Simulation summary

* Ba2WO5 in Pnma, +2.25% shear strain between [001] and [100]: r2SCAN (remark: doubtful) average electron effective mass 1.29 m_0
* Ca₂TeF₂ in P3̄m1, no. 164: r2SCAN average electron effective mass 0.55 m_0
* SnCaN₂ in Pmmn, no. 59: HLE17 average electron effective mass 0.25 m_0
* sulfur dioxide (SO₂) in Aea2, no. 41, at 3 GPa: r2SCAN+D3(BJ) average electron effective mass 1.78 m_0
* C18H10Cl2O2S2 in P-1, -3.6% uniaxial strain along [100]: r2SCAN+D3(BJ) (remark: doubtful) average electron effective mass 7.87 m_0
* Hg₂CdMgSe₄ in P1̄, no. 2, (010) biaxial strain, ε_∥ = +2.4%, ε_⊥ = 0: PBEsol average electron effective mass 0.38 m_0
* C10H10Cl6IN2P in C2/m: LDA average electron effective mass 1.11 m_0
* C₅H₄P₂O₃Se₂ in P1̄, no. 2: HSE06+D3 (remark: doubtful) average electron effective mass 2.50 m_0
* C₁₂H₈AuN₅O₃ in C2, no. 5: HSE06+D3(BJ) average electron effective mass 3.27 m_0
* rubidium calcium chloride (RbCaCl₃) in P4/mbm, no. 127, constrained to the RbSrCl₃ lattice: r2SCAN average electron effective mass 0.44 m_0
* mercuric oxide (HgO) in P3₂21, no. 154: LDA average electron effective mass 2.00 m_0
* C4O2Se4 in P21/c: r2SCAN+D3(BJ) average electron effective mass 2.33 m_0
* Ruddlesden–Popper Ti₂Sr₃O₇ in I4/mmm, no. 139: PBEsol average electron effective mass 0.57 m_0
* Hf2SnGeO8 in I-4m2, +0.75% shear strain between [110] and [001]: r2SCAN average electron effective mass 0.45 m_0
* C₁₂H₃₆Cl₁₂O₆S₆Tc₃ in P1̄, no. 2, at 3 GPa: r2SCAN+rVV10 (remark: doubtful) average electron effective mass 4.62 m_0
* Al2SeS in P21/m: HSE06+D3(BJ) (remark: doubtful) average electron effective mass 0.44 m_0
* Zr₄N₂O₅ in I4cm, no. 108: r2SCAN+D3(BJ)-ATM average electron effective mass 0.82 m_0
* CoNaCs₂C₆N₆ in Fm3̄m, no. 225: HSE06 (remark: doubtful: two programs disagree under PBEsol) average electron effective mass 4.44 m_0
* sulfur (S) in Cmme, no. 67: PBEsol+D3 average electron effective mass 0.31 m_0
* PbBeZn2Te4 in P3m1: r2SCAN average electron effective mass 0.76 m_0
* Cu₂K₄AsSb in Amm2, no. 38, -3% [100] uniaxial strain: HSE06 average electron effective mass 0.32 m_0
* GeSeO in P3₁, no. 144: GLLB-SC average electron effective mass 0.40 m_0
* ZnPb4Se4Te in I4mm: PBEsol average electron effective mass 0.21 m_0
* Pd₂GeS₆ in C2/m, no. 12: r2SCAN+D3(BJ) average electron effective mass 0.75 m_0
* ThSF₂ in Pmmn, no. 59: mTASK (remark: doubtful) average electron effective mass 3.21 m_0
* Al₃Ga₅Te₃Se₅ in P3m1, no. 156, +1.2% shear, axes [112̄0] and [11̄00]: r2SCAN+D3(BJ) (remark: doubtful) average electron effective mass 0.51 m_0
* lutetium sulfide (Lu₂S₃) in R3̄m, no. 166, +1% (0001) biaxial strain: MS1 average electron effective mass 0.62 m_0
* C₄H₆N₄O₃Se₂ in P1̄, no. 2, -0.8% (100) biaxial strain: r2SCAN+D3(BJ)-ATM average electron effective mass 3.09 m_0
* BaHSI in P6₃mc, no. 186: r2SCAN average electron effective mass 0.75 m_0
* double perovskite RuLa₂LiO₆, (001) biaxial strain, ε_∥ = +2.4%, ε_⊥ = 0: PBEsol (remark: doubtful: the gap is so narrow that the bands may be inverted) average electron effective mass 1.48 m_0
* Ag₂CaSe₂ in P3̄m1, no. 164: r2SCAN average electron effective mass 0.14 m_0
* Cu2GaAsSe4 in I-4: r2SCAN average electron effective mass 0.51 m_0